Simulation summary

Crystal & Symmetry & Functional & Result \\
\hline
Al3Sn2F17 & Cm & r2SCAN & computed band gap 4.54 eV \\
orthorhombic beryllium manganese fluoride (BeMnF$_6$) & #44 & r2SCAN & mass loss as F$_2$ in the first decomposition step 10.7 % \\